{"compound": "a-InGaZnO4 model prepared by cooling at 270 K/ps", "system": "Ga atom (neighbours O at 1.82, 1.84, 1.85 and 1.87 Å; nearest metal In at 2.99 Å), defect-free, melt-quenched sample 3", "method": "r²SCAN", "remark": "not checked against measurements; a learned potential made the glass", "initial-state Ga 1s binding-energy shift (relative to its element's mean in the defect-free film) [eV]": -0.14}